DFT results

Within DFT-r2SCAN, Al6 Co5 Mn1 in Cmmm is found to have a total magnetic moment per atom of 0.14 μB per atom.
Within rev-vdW-DF2, Ba3Cu4 in R-3m is found to have a total magnetic moment per atom of 0.00 μB per atom.
Pr1 Pt1 Y1 in Pnma was studied in DFT-PBEsol (remark: 4f moments left out), where its total magnetic moment per atom equals 0.00 μB per atom.
MgSnI4 in Imma was studied in DFT-r2SCAN, where its total magnetic moment per atom equals 0.00 μB per atom.
Within r²SCAN+rVV10, PbBrF in P4/nmm is found to have a total magnetic moment per atom of 0.00 μB per atom.
Ag2BeSnO4 in I-4 was studied in r²SCAN+rVV10, where its total magnetic moment per atom equals 0.00 μB per atom.
Cu1 Li2 Rb3 S5 Te1 Zn3 in Imm2 was studied in r²SCAN+rVV10, where its total magnetic moment per atom equals 0.00 μB per atom.
Within r²SCAN+rVV10, I1 K1 O6 Si1 in P312 is found to have a total magnetic moment per atom of 0.00 μB per atom.
Ca1 Te3 Tl4 in I4/mcm was studied in r²SCAN+rVV10, where its total magnetic moment per atom equals 0.00 μB per atom.
Within DFT-r2SCAN, B4 Ba1 C4 Gd1 in P4/mbm is found to have a total magnetic moment per atom of 0.00 μB per atom.
O6 Rh3 Tl1 in Cmcm was studied in DFT-r2SCAN (remark: the magnetic order is undecided), where its total magnetic moment per atom equals 0.06 μB per atom.
Si3 Y5 in I4/mcm was studied in DFT-r2SCAN, where its total magnetic moment per atom equals 0.09 μB per atom.
Within DFT-HSE06, Pb15Zr16TeO48 in Cm is found to have a total magnetic moment per atom of 0.00 μB per atom.
Al1 C1 Fe2 in P6_3/mmc was studied in DFT-r2SCAN, where its total magnetic moment per atom equals 0.00 μB per atom.
CdCON2H4Cl2 in P-1 was studied in r²SCAN+rVV10, where its total magnetic moment per atom equals 0.00 μB per atom.
Within r²SCAN+rVV10, S6 Sn1 Zn5 in C2/m is found to have a total magnetic moment per atom of 0.00 μB per atom.